Computed values

[TASK] nitrogen dangling bond with two Si back-bond neighbors near the interface between nitrided SiO2 and Si(110), 0.2 Å into the Si from interface 2 (remark: one site in one model; the defect moves or rebonds away from this site; the same calculation in HSE06 failed its lab check): transition level above valence band of Si (+1/0) = 0.40 eV